We ran r2SCAN with HSE06 band edges on a substitutional Rh impurity at the Zr site in monoclinic ZrO2 (space group No. 14) (optimal growth conditions for doping, Rh at -0.32 eV and Zr at -8.68 eV on a chemical-potential scale where the pure elements are 0) (remark: not checked against measurements) and found that its formation energy in the +4 charge state with the Fermi level at the valence band maximum is -0.83 eV, its formation energy in the +2 charge state with the Fermi level at the valence band maximum is -0.28 eV, its formation energy in the +1 charge state with the Fermi level at the valence band maximum is 0.44 eV, its formation energy in the 0 charge state with the Fermi level at the valence band maximum is 1.74 eV, its formation energy in the -1 charge state with the Fermi level at the valence band maximum is 3.75 eV and its formation energy in the -2 charge state with the Fermi level at the valence band maximum is 7.88 eV.
We ran r2SCAN with HSE06 band edges on a substitutional Si impurity at the N site in wurtzite InN (space group No. 186) (μ_Si − μ_Si(elemental) = -2.71 eV, μ_N − μ_N(elemental) = -0.2 eV) (remark: an unsure finite-size correction; not checked against measurements) and found that its formation energy in the +5 charge state with the Fermi level at the valence band maximum is 1.75 eV, its formation energy in the +4 charge state with the Fermi level at the valence band maximum is 1.66 eV and its formation energy for E_F in the middle of the band gap is 3.02 eV.